vdW-DF-cx run on trigonal Sn4MoS10 (space group P-3m1), at 4 GPa (remark: doubtful: the average over energy may be far from the value at the Fermi level itself, and can even change the other way) finished: density of states N(E) averaged over approximately E_F ± 0.4 eV = 0.188 states/eV per atom
r²SCAN run on trigonal Al2Cu9Ru (space group P-3m1) finished: density of states N(E) averaged over approximately E_F ± 0.4 eV = 0.455 states/eV per atom
GGA-PBE run on Ru5Rh (space group Pmm2), +1.5% uniaxial strain along [100] finished: density of states N(E) averaged over approximately E_F ± 0.4 eV = 0.929 states/eV per atom, strain energy = 4.317 meV atom⁻¹, axial stress under uniaxial loading (tensile positive) = 6.598 GPa
r²SCAN run on trigonal VHfSe4 (space group P-3m1), +2% biaxial strain in the (0001) plane finished: density of states N(E) averaged over approximately E_F ± 0.4 eV = 0.414 states/eV per atom, spin polarisation in the vicinity of the Fermi level = 73.64 %, maximum site-projected spin moment = 1.492 μB
GGA-PBE run on Fe2Co2PtNi (space group Amm2), -1% biaxial strain in the (001) plane finished: density of states N(E) averaged over approximately E_F ± 0.4 eV = 0.971 states/eV per atom, spin polarisation in the vicinity of the Fermi level = -58.36 %, maximum site-projected spin moment = 2.786 μB, strain energy = 1.108 meV atom⁻¹, mean in-plane normal stress in the tension-positive convention = -1.116 GPa
r²SCAN run on TaNbMo2Al12 (space group Pmmm), +3% biaxial strain in the (001) plane, other dimensions held finished: density of states N(E) averaged over approximately E_F ± 0.4 eV = 0.380 states/eV per atom, strain energy = 28.81 meV atom⁻¹, mean in-plane normal stress in the tension-positive convention = 9.421 GPa
RPBE+U run on KEuPd5Cu5 (space group Cmm2), +0.75% biaxial strain in the (001) plane (remark: doubtful) finished: density of states N(E) averaged over approximately E_F ± 0.4 eV = 0.425 states/eV per atom, spin polarisation in the vicinity of the Fermi level = 12.23 %
PBE+D3(BJ) run on monoclinic TaWS2Se2 (space group Pm) finished: density of states N(E) averaged over approximately E_F ± 0.4 eV = 0.423 states/eV per atom
GGA-PBEsol run on In2Al4NSb5 (space group P3m1), at 6 GPa finished: density of states N(E) averaged over approximately E_F ± 0.4 eV = 0.169 states/eV per atom
LDA+U run on Fe3N4 (space group Fd-3m) finished: density of states N(E) averaged over approximately E_F ± 0.4 eV = 0.329 states/eV per atom, spin polarisation in the vicinity of the Fermi level = -51.97 %, maximum site-projected spin moment = 3.192 μB
LDA run on monoclinic VZrSe4 (space group Pc), +1.6% biaxial strain in the (001) plane finished: density of states N(E) averaged over approximately E_F ± 0.4 eV = 0.407 states/eV per atom, spin polarisation in the vicinity of the Fermi level = 71.45 %, maximum site-projected spin moment = 1.475 μB, strain energy = 3.785 meV atom⁻¹, mean in-plane normal stress in the tension-positive convention = 1.735 GPa
r²SCAN run on V5B2Si T2 phase, +2% uniaxial strain along [001] finished: density of states N(E) averaged over approximately E_F ± 0.4 eV = 0.432 states/eV per atom, strain energy = 5.128 meV atom⁻¹, axial stress under uniaxial loading (tensile positive) = 7.390 GPa
GGA-PBEsol run on cubic Co5N8 (space group F-43m) finished: density of states N(E) averaged over approximately E_F ± 0.4 eV = 0.626 states/eV per atom, spin polarisation in the vicinity of the Fermi level = 1.23 %, maximum site-projected spin moment = 0.179 μB
GFN1-xTB (tight binding) run on cubic GaW4S8 (space group F-43m) (remark: doubtful: the average over energy may be far from the value at the Fermi level itself, and can even change the other way) finished: density of states N(E) averaged over approximately E_F ± 0.4 eV = 0.392 states/eV per atom
r²SCAN run on trigonal SnSi5C4Ge2 (space group P3m1) finished: density of states N(E) averaged over approximately E_F ± 0.4 eV = 0.160 states/eV per atom
GGA-PBEsol run on jacutingaite (HgPt2Se3) finished: density of states N(E) averaged over approximately E_F ± 0.4 eV = 0.177 states/eV per atom
GGA-PBE run on IrCo (space group R-3m), +1% biaxial strain in the (0001) plane finished: density of states N(E) averaged over approximately E_F ± 0.4 eV = 1.284 states/eV per atom, maximum site-projected spin moment = 1.538 μB
LAK run on HfFe6Ga6 (space group Immm), +3% biaxial strain in the (001) plane, other dimensions held finished: density of states N(E) averaged over approximately E_F ± 0.4 eV = 0.379 states/eV per atom, spin polarisation in the vicinity of the Fermi level = -0.84 %, maximum site-projected spin moment = 2.626 μB
GGA-PBE run on orthorhombic Al8MoTi3 (space group Imm2), +3% biaxial strain in the (001) plane finished: density of states N(E) averaged over approximately E_F ± 0.4 eV = 0.581 states/eV per atom
GGA-PBEsol run on rhombohedral PdCoSi4 (space group R-3m) finished: density of states N(E) averaged over approximately E_F ± 0.4 eV = 0.230 states/eV per atom
SCAN run on orthorhombic MgSnHgO3 (space group Pmm2), at 12 GPa (remark: doubtful) finished: density of states N(E) averaged over approximately E_F ± 0.4 eV = 0.081 states/eV per atom
rev-vdW-DF2 run on monoclinic Nb4TiZrN6 (space group C2) finished: density of states N(E) averaged over approximately E_F ± 0.4 eV = 0.379 states/eV per atom
GFN1-xTB (tight binding) run on orthorhombic TiWS4 (space group Imma), at 10 GPa finished: density of states N(E) averaged over approximately E_F ± 0.4 eV = 0.773 states/eV per atom
GGA-PBEsol run on trigonal Zr4Hf2CP5 (space group P3m1) finished: density of states N(E) averaged over approximately E_F ± 0.4 eV = 0.375 states/eV per atom